Within ωB97M-V/SMD//B3LYP-D4 with 12 explicit outer waters, the reaction of [Cu(H2O)6]²⁺ with C6H5O⁻ in water to give [Cu(C6H5O)(H2O)5]⁺ and H2O (ligand, in any protonation state: phenolate) (remark: this method missed its lab check; the method's mean absolute error on like measurements is 1.8 log units) is found to have a log₁₀ K_bind (25 °C) of 5.4 and a standard-state reaction Gibbs free energy (25 °C) of -30.9 kJ mol⁻¹.

Ni at the Ga position in β-gallia (C2/m) (6-fold O-coordinated Ga site, mean distance 2.00 Å, total magnetic moment 1 μB for q = 0 and 2 μB for q = -1) was studied in HISS (remark: a lower electronic state was found; such values missed their lab check), where its vertical luminescence energy for conduction-band electron capture, initial defect charge 0 equals 1.99 eV and its optical ionization energy (vertical) for electron detrapping from charge -1 equals 4.59 eV.

thermal AB-cycle ALD of MoSi2 (A = MoF5, B = Si2H6) on Si-terminated tetragonal MoSi2(112) (doses: 10 Pa for 2 s then 100 Pa for 10 s, with 5 s purges) was studied in a mean-field microkinetic model on r2SCAN+rVV10//rev-vdW-DF2 (worse than guessing on published processes) (remark: this model missed its lab check; growth from the precursor alone may be false; saturation is unsure, as dense layers rebuild the surface; self-limited growth; the amount may depend on the film's assumed reach; growth that counts as self-limited may still rise with the dose), where its net growth per cycle of molybdenum at a deposition temperature of 300 °C equals 2.7 atoms/nm², its net growth per cycle of silicon at a deposition temperature of 300 °C equals 5.4 atoms/nm², its net growth per cycle of molybdenum at a deposition temperature of 400 °C equals 4.2 atoms/nm² and its net growth per cycle of silicon at a deposition temperature of 400 °C equals 8.4 atoms/nm².

Within LDA, the polar Pca2₁ phase of ZrO2 with 6.25 cat.% Al and compensating vacancies on 1.56% of O sites (Zr30Al2O63 SQS supercell, one configuration, matched to the polar phase's (001) plane at -3% biaxial strain, own lowest-energy orientation) (remark: not checked against measurements) is found to have a ΔE vs. polar Pca21 film of -55.4 meV per formula unit.

Within PBE0-D3(BJ)//ωB97X-D3(BJ), gaseous Rh(OAc)2⁺ (singlet, cation of: bis(acetato)rhodium) (remark: a ground state's spin is unsure) is found to have a singlet–triplet splitting ΔEST (triplet minus singlet, no ZPE) of -0.11 eV.

the aqueous cleavage of the Si-N bond of Si(NH2)3-NH2 (a cluster model of silicon nitride) by acid hydrolysis with H3O⁺ (3 further explicit waters, etchant at 1 mol/L, associative path) was studied in LC-ωPBE-D3(BJ)/SMD//B3LYP-D4 (remark: this method missed its lab check; ωB97M-V's Si-N barriers are far below those from measured etch rates), where its free energy of activation ΔG_act (25 °C, max. rise from reactants or any prior minimum) equals 44.8 kJ mol⁻¹ and its log10 of the pseudo-first-order Eyring rate constant per bond in s⁻¹ at 25 °C and 1 mol/L etchant equals 4.9.

Within r²SCAN, the 12 non-hydroxyl O atoms (those within 4 Å of the defect) at interstitial H (charge -1; as a hydroxyl; nearest metals Zn at 2.5 Å, In at 2.7 Å, Zn at 2.7 Å, In at 3.0 Å and Ga at 3.1 Å) in amorphous In-Ga-Zn oxide (In:Ga:Zn = 2:2:1) (remark: not checked against measurements; a learned potential made the glass; metals trap two of the electrons, and in HSE06 such forms are almost never as stable as charge +1; without the cell's charged background, about 0.2 eV higher per unit of positive charge) is found to have a mean initial-state ΔEB(O 1s) relative to the same atoms with no defect of -0.07 eV.

The reaction Ru(EtCp)(dmpd) → Ru(EtCp)* + dmpd* (Ru(EtCp)(dmpd) = (2,4-dimethylpentadienyl)(ethylcyclopentadienyl)ruthenium) at a full inhibitor layer of pyridine (bound by pyridine → C5H4N* + ½ H2; 4.5 per nm²), less one molecule per cell, on pristine (100) surface of TiN (10 Pa gas pressure, 1.78 nm² cell) was studied in transition-state theory on rev-vdW-DF2//r2SCAN+rVV10 (remark: not checked against measurements; a structure isn't fully relaxed; from a constrained structure, not a true saddle; its electronic state is in doubt; the final products' energy is unknown; with estimated vibrations), where its log10(r_net / s⁻¹) per site at 150 °C, competing reactions neglected equals -82.1, its log10(r_net / s⁻¹) per site at 250 °C, competing reactions neglected equals -66.7 and its log10(r_net / s⁻¹) per site at 350 °C, competing reactions neglected equals -56.2.

A vacancy on the Si sublattice in sinoite (disilicon dinitride oxide) (μ_tot(q = 0) = 0 μB, μ_tot(q = -1) = 1 μB, q = 0 in a metastable atomic configuration) was studied in HSE06 (remark: one charge is never the lowest (negative U)), where its ΔQ in the one-dimensional configuration coordinate diagram (0/-1) equals 3.41 amu^½ Å and its ΔR_max between charge states 0 and -1 equals 0.26 Å.

Within HSE06 on r2SCAN+rVV10 geometries, rutile TiO2 with 7 Ge for Ti in 8 formula units (one quasi-random cell, stress-free, space group Immm) (remark: not checked against measurements) is found to have a theoretical band gap of 3.9 eV.

The reaction Si-C + H2 → Si-H + H-C of one molecule with one Si-C bond in carbon-bridged OSG (SiCOH) with bridging CH2:O = 1:3 (model Si32C16O48H32) (representative scissile bond of 1.88 Å, attacked Si center bearing 2 O and 2 C, departing C bearing 2 H and 2 Si, angled 107°, 108° and 118° from that bond) was studied in rev-vdW-DF2 on r2SCAN+rVV10 geometries (remark: barely checked against measurements; the glass is a bond-switching model; other bonds change too; probably about 0.2 eV too low, to judge by coupled cluster on molecules), where its E(TS) − E(free molecule) − E(empty glass) equals 2.93 eV and its activation energy Ea from the lowest-energy pre-reaction state at the bond equals 3.03 eV.

Within optB88-vdW//r2SCAN+rVV10, the reaction O-H* + MoOF4 → O-MoOF3* + HF on β-Si3N4(0001) with 6.0 OH and 6.0 NH per nm² (1.50 nm² cell) (remark: r2SCAN+rVV10 missed its lab check on barriers; from a constrained structure, not a true saddle; the slab has a lower form) is found to have a TS energy relative to separated reactants of -0.03 eV.

An O atom (neighbours Ga at 1.82 Å (which has 4 O), Ga at 1.91 Å (6 O), Zn at 2.00 Å (5 O)) in In-Ga-Zn oxide (amorphous, 1:3:2 metal atomic ratio) (non-defective cell, melt-quench realization 1, spectrum broadened by 1 eV, photon energies calibrated using the experimental ZnO peak) was studied in r2SCAN with a full core hole (remark: not checked against measurements; a learned potential made the glass), where its oxygen K-edge photoabsorption cross section at peak 1 of 2 equals 1.30 Mb and its oxygen K-edge photoabsorption cross section at peak 2 of 2 equals 0.62 Mb.

Within r²SCAN, Sn at the Mo(110)/β-Si3N4(0001) coincidence interface (solute replacing Mo, d = 1.2 Å from the interface plane, solute density 1/1.05 nm⁻², coincidence cell 15:2, twist 19.5°, ε(Si3N4) = 3.6%, 1.5%) (remark: not checked against measurements; an idealized interface, with no sites tried inside the Si3N4) is found to have an E_seg vs. substitutional solute in bulk Mo (E_seg < 0: segregation favored) of -0.29 eV.

Rh at the Mg position in periclase (magnesia) was studied in r²SCAN, where its dNN(Rh–O) at q = +3 equals 1.98 Å, its off-center displacement of Rh (charge state +3) equals 0.01 Å, its dNN(Rh–O) at q = +2 equals 2.01 Å, its off-center displacement of Rh (charge state +2) equals 0.01 Å, its dNN(Rh–O) at q = +1 equals 2.09 Å and its off-center displacement of Rh (charge state +1) equals 0.01 Å.

Within r²SCAN, interstitial oxygen in amorphous indium gallium zinc oxide (In:Ga:Zn = 1:4:1) (at a site where it rests at charge 0 as a peroxide ion, with O bonded to In at 2.17 Å, In at 2.23 Å, and O bonded to Ga at 1.93 Å, Ga at 2.02 Å) (remark: a learned potential made the glass; not checked against measurements, and a related check on crystals missed; one site in one model) is found to have a charge-state transition level (2-/0) referenced to the VBM of 0.78 eV.

An In atom (with a share of the trapped electrons; neighbours O at 2.17, 2.21, 2.23 and 2.29 Å; nearest metal In at 2.87 Å; 1.83 Å from the defect) at an O vacancy (charge 0; the missing O was bonded to 2 In and 1 Ga; nearest metals In at 1.6 Å, In at 1.8 Å, Ga at 2.2 Å, Ga at 3.6 Å and Ga at 3.7 Å) in a-InGaO (In:Ga = 1:1) was studied in r²SCAN (remark: such values missed their lab check, which had only other elements; a learned potential made the glass), where its C_Q(¹¹⁵In) equals -268 MHz and its asymmetry parameter η of the electric field gradient tensor equals 0.70.

Gd/F co-doped Hf0.5Zr0.5O2 (antipolar o-phase, Pbca, 3.12% Gd on cation sites, 1.56% F on anion sites) (zero stress, one Zr16Hf15GdO63F special quasirandom structure (SQS)) was studied in r2SCAN+rVV10 (remark: not checked against measurements), where its pseudocubic lattice parameter, shortest axis equals 5.025 Å, its bpc (apc ≤ bpc ≤ cpc) equals 5.082 Å and its largest pseudocubic lattice parameter equals 5.250 Å.

potassium interstitial in amorphous La2O3 (EF = (E_VBM + E_CBM)/2) was studied in r²SCAN (remark: not checked against measurements; a learned potential made the glass), where its thermodynamically stable charge state equals 1 e.

a pair of neutral Li and In atoms in vacuum (lowest-energy state found, zero impact parameter, as a function of c.m. collision energy) was studied in scalar-relativistic r2SCAN (remark: not checked against measurements), where its r_min(E = 1 eV) equals 1.887 Å, its r_min(E = 3 eV) equals 1.637 Å, its r_min(E = 10 eV) equals 1.308 Å, its r_min(E = 30 eV) equals 1.022 Å, its r_min(E = 100 eV) equals 0.749 Å and its r_min(E = 300 eV) equals 0.519 Å.

Interstitial H in AlSb (F-43m) (charge -1, no free-carrier scattering, 1e20 defects/cm³) was studied in PBEsol (partly with r2SCAN force constants) + T-matrix and Boltzmann transport (remark: the same calculation in r2SCAN missed its lab check on dopants that give free carriers; the defect's scattering is probably a little low), where its lattice thermal conductivity at room temperature with defect scattering from force-constant changes only (defect mass neglected) equals 23.4 W/(m·K).

Within HISS, a dangling bond on twofold Si-coordinated N with F added near the Si3N4/Si(001) interface (at a depth of 0.6 Å in amorphous Si3N4 from interface 2) (remark: one site in one model; the site was built around H, so may be tight; a lower structure may be missing; not checked against measurements) is found to have an energy of the passivation reaction with respect to free F2 molecules, for a Fermi level at the center of the Si bandgap (negative values exothermic) of 0.32 eV and an energy of passivation by HF with elimination of 1/2 H2 (EF midway between the Si VBM and CBM, negative if exothermic) of 3.36 eV.

the reaction Ir(EtCp)(cod)* → Ir(cyclo[C(CHCH3)CHCHCHCH])(cod)* + H* on Ir(111) precovered with 5.6 NH per nm² (1.61 nm² cell, cod: 1,5-cyclooctadiene) was studied in harmonic transition-state theory on rev-vdW-DF2 (remark: this method missed its lab check on clean surfaces' barriers; the layer has a lower arrangement that the search missed; the layer rearranges into a lower form than its reference; the search may have missed a lower arrangement of the layer; may be too fast, as any rise to the separated fragments isn't counted), where its decadic logarithm of the forward rate coefficient in s⁻¹ at 200 °C equals -1.3, its decadic logarithm of the forward rate coefficient in s⁻¹ at 300 °C equals 1.2, its decadic logarithm of the forward rate coefficient in s⁻¹ at 400 °C equals 3.0 and its log10 of the unblocked reaction probability per gas-surface encounter at 300 °C (no blocking by the layer) equals -7.8.

the gas-phase dissociation CFCl3⁺ (in loosely held pieces) → CCl3 + F⁺ was studied in ωB97M-V//ωB97X-D3(BJ) (remark: not checked against measurements), where its dissociation energy D_0 equals 10.82 eV.